DFT results

baddeleyite-type HfO2, (Zr_{Hf}–O_{i}) defect complex, charge -1, spin 1/2, about C1 symmetry, nucleus: O with 2 Hf at 2.04 to 2.14 Å and 1 Zr at 2.06 Å, 2.52 Å from the atom with the most spin by PBEsol on HSE06 geometries (remark: this charge is never the stable one) => a_iso(¹⁷O) -6.08 MHz, anisotropic part b of the ¹⁷O hyperfine interaction (A∥ = a_iso + 2b) -7.08 MHz, ¹⁷O NQCC 0.67 MHz, integrated spin magnetization in the atom's Voronoi volume 0.043 electrons
SiO2/4H-SiC(1-100) interface, C atom (bonded to 1 H at 1.10 Å and 3 Si at 1.81 to 1.84 Å; bonded to the added H; 0.7 Å into the 4H-SiC from the interface) at interstitial H (charge -1; 1.7 Å into the 4H-SiC from the interface) in a stack by r2SCAN ΔSCF on HSE06 geometries (remark: atoms' shifts narrowly missed their lab check; one small model of the interface) => change in the same atom's C 1s binding energy on introducing the defect -2.39 eV